amorphous In-Ga-Zn-O (In:Ga:Zn = 1:1:2), Ga atom (bonded to 4 O at 1.82 to 1.84 Å), defect-free quenched configuration #4; HSE06 on r²SCAN geometries (remark: such values missed their lab check; a learned potential made the glass; the sign means little, as η is near 1); ⁷¹Ga quadrupolar coupling constant C_Q: 7.0 MHz
a parallel bilayer of CdI2-type CaCl2 on InSe in AbbA BcA stacking, sites lettered from the bottom, anions in capitals, strained to a common lattice; DFT (LDA) (remark: not checked against measurements); distance from the top atomic plane of the lower layer to the bottom atomic plane of the upper layer: 2.937 Å; potential step (top vacuum minus bottom vacuum): 142.8 mV; interlayer shear mode of rigid layers: 17.2 cm⁻¹; layer-breathing mode (LBM) frequency for rigid layers: 33.9 cm⁻¹
amorphous Ga-Zn oxide (Ga:Zn = 1:1), Zn atom (bonded to 5 O; 3.38 Å from the defect) at interstitial H (charge -1; as a hydroxyl; nearest metals Ga at 2.4 Å, Ga at 2.5 Å, Zn at 2.5 Å, Ga at 2.7 Å and Ga at 2.9 Å); DFT-r2SCAN (remark: not checked against measurements; a learned potential made the glass; metals trap two of the electrons, and in HSE06 such forms are almost never as stable as charge +1; includes a lasting rearrangement of the glass; without the cell's charged background, about 0.2 eV higher per unit of positive charge; with the core hole its sign may differ); Zn 1s XPS binding energy shift (initial-state approximation) referenced to the mean of all Zn sites in the defect-free film: -0.55 eV; Zn 1s binding energy shift in the initial-state approximation, relative to the same atom without the defect: 0.07 eV
solid W(C9H14Si)(CO)3 (C9H14Si has SMILES C[Si](C)(C)c1ccccc1), molecular crystal, space group P-1, 2 formula units per primitive cell, hypothetical packing copied from the Mo analogue; rev-vdW-DF2 (remark: this method missed its lab check on differences between like compounds; this functional's sublimation energies depend on the pseudopotentials); vibrationless sublimation energy Δ$_{sub}$E at 0 K: 120.0 kJ/mol; estimated sublimation enthalpy ΔH$_{sub}$ at 298 K (static ΔE$_{sub}$ − 2RT): 115.0 kJ/mol; energy cost of breaking up the lattice into free molecules without geometry relaxation: 127.2 kJ/mol; intramolecular energy change on going from the crystal conformation to the relaxed gas-phase conformation: -7.3 kJ/mol
β-Si$_{3}$N$_{4}$(0001) termination carrying 6.0 NH$_{2}$ + 6.0 NH per nm², F atom (no bond to the surface; accepting 3 H bonds from N) of reacted ClF3 (split into ClF2 (with no bond to the surface) and F (on N)), at a coverage of 0.67/nm²; r²SCAN ΔSCF on r²SCAN+rVV10 geometries (remark: its lab check passed, but had no case like this; other products may be lower); F 1s BE (vs. E$_{vac}$ of the adsorbate-free surface, one-point calibration to experiment): 687.52 eV
initially bare Si0.5Ge0.5(100), with buckled dimers (p(2×2)), after adsorbing 4.9 HCl per nm², removal of one surface atom as SiCl4(g), lateral cell area of 1.23 nm²; rev-vdW-DF2//r²SCAN+rVV10 (remark: not checked against measurements; a rebuilt layer, which a real surface needn't reach; an upper bound; one random arrangement of the alloy); removal energy at the easiest site found, with any ligands taken from the surface: 2.62 eV
amorphous indium zinc oxide with an atomic In:Zn ratio of 2:1, In atom (neighbours O at 2.15, 2.15, 2.22, 2.33 and 2.44 Å; H at 1.91 Å; nearest metal Zn at 3.16 Å; 1.91 Å from the defect) at interstitial H (charge -1; as H on metal; nearest metals In at 1.9 Å, In at 2.1 Å, In at 3.6 Å, In at 3.7 Å and In at 3.8 Å); HSE06 on r²SCAN geometries (remark: such values missed their lab check, which had only other elements; a learned potential made the glass; usually not the lowest form at this charge); ¹¹⁵In quadrupolar coupling constant C_Q: 261 MHz; asymmetry parameter η of the electric field gradient tensor: 0.39
AlCl3 adsorbed on hydroxylated MgO(111), with 13.1 bridging OH per nm², 1.09 intact molecules per nm²; RPBE-D3//r²SCAN+rVV10 (remark: not checked against measurements; counts from the monomer, though the vapour can be largely dimers); adsorption energy (negative if bound): -2.80 eV
Ti diffusing along a symmetric Σ5 (310)[001] tilt boundary in BCC molybdenum; RPBE (remark: the same calculation in r2SCAN missed its lab check); E$_{segr}$ vs the solute in its ground-state site in bulk Mo (<0 = bound): 0.06 eV
amorphous In-Ga-Zn-O (In:Ga:Zn = 1:1:4), O atom (neighbours Zn at 1.95 Å (which has 4 O), Zn at 1.97 Å (3 O), Zn at 2.00 Å (4 O), In at 2.30 Å (5 O); 1.88 Å from the defect) at an O vacancy (charge +2; the missing O was bonded to 1 In and 3 Zn; nearest metals In at 2.0 Å, Zn at 2.4 Å, Zn at 2.4 Å, Zn at 2.5 Å and Zn at 3.1 Å); LAK on r²SCAN geometries (remark: such values missed their lab check; a learned potential made the glass); ¹⁷O quadrupolar coupling constant C_Q: -1.84 MHz; asymmetry parameter η of the electric field gradient tensor: 0.29
the gas-phase dissociation Ga(CF3)3⁻ → Ga(CF3)2⁻ + CF3; ωB97M-V//ωB97X-D3(BJ) (remark: not checked against measurements); ΔE of dissociation at 0 K: 2.42 eV
amorphous In-Ga-Zn-O (In:Ga:Zn = 5:1:6), 90 O atoms, defect-free quenched configuration #4; DFT-r2SCAN (remark: not checked against measurements; a learned potential made the glass); one-sigma scatter of initial-state 1s BE shifts among O atoms: 0.29 eV; most negative initial-state O 1s XPS chemical shift from the mean binding energy: -0.69 eV; largest positive deviation of the initial-state O 1s core-electron binding energy (CEBE) from its mean over the atoms: 1.01 eV